Computed values

Zn3TaNb2F18 in Immm
functional: r2SCAN
volumetric mass density: 3.923 g/cm^3
avg. NN distance rNN: 1.978 Å
lattice parameter a: 5.657 Å
unit-cell parameter b: 7.985 Å
unit-cell parameter c: 16.96 Å
average distance between Nb and its 6 nearest neighbours: 1.997 Å

BaSrCdAs2 in Cmc21, (100) surface, 6.7 Å film
functional: HSE06
CBM depth below vacuum: 2.98 eV

MgZr3Ni8 in Cm, neutral Ni vacancy (site 4 of 4), 36-atom cell
functional: r2SCAN
largest displacement magnitude among host-lattice atoms: 0.088 Å

La2FeAlC in P4/mmm
functional: r2SCAN
C13: 16.55 GPa
C33: 122.0 GPa
C44: 37.90 GPa
largest atomic spin magnetic moment: 2.047 μB
ν_VRH: 0.244
polycrystalline longitudinal sound velocity: 4.295 km/s

Ge2Ni2Yb in No. 139, neutral B at an interstitial site, 25-atom supercell, referenced to the pure elements
functional: PBEsol
defect formation enthalpy ΔHf: 1.41 eV

AsPt3Y in No. 107, (100)-oriented surface, thickness t = 6.0 Å
functional: HSE06
work function φ: 4.31 eV

Pb7S6Se2Sn in No. 2
functional: vdW-DF3-opt1
calculated maximum gap around the Fermi energy: 0.233 eV
calculated energy separation between the highest filled and lowest empty states: 0.233 eV

InAlPSb in Cc
functional: GW (G0W0@r2SCAN)
calculated Eg: 1.69 eV

MoNb2W in No. 123, (110)-oriented surface, thickness t = 9.0 Å
functional: PBEsol
average DOS within approximately ±0.2 eV of the Fermi level: 0.906 states/eV per atom

PZT 75/25 (Pb4Zr3TiO12) in No. 8
functional: vdW-DF-C09
remark: doubtful: it includes the strain energy of another functional's geometry
ΔEf: -2.70 eV per atom

CLaO in No. 12, substitutional P impurity at the C site, 1 out of 8
functional: r2SCAN+D3(BJ)-ATM
energy of substitution: 1.29 eV

S4Se2Sn2Ta in No. 12, neutral S vacancy (next to 1 Sn and 2 Ta), simulation box of 27 atoms
functional: r2SCAN+D3(BJ)
average DOS within approximately ±0.4 eV of the Fermi level: 0.232 states/eV per atom

As3La2NiRh4 in No. 21, substitutional Pb impurity at the As site (4-fold site), 1 out of 9
functional: r2SCAN
lattice parameter a: 5.982 Å
unit-cell parameter b: 5.969 Å
unit-cell parameter c: 10.32 Å
average distance from the impurity site to the 4 nearest atoms: 2.672 Å
per-atom volume change ΔV/V0: 1.827 %

Ti5Si in Cmmm, (100) surface, 7.8 Å film
functional: PBEsol
calculated Eg: 0.00 eV

Mg2HfTiN4 in P2/m, neutral Ti vacancy, 32-atom cell, from the pure elements
functional: r2SCAN
defect formation enthalpy ΔHf: 10.95 eV

FeCo4Pt6Cu in Pmm2
functional: PBEsol
magnetization M: 1.05 μB per atom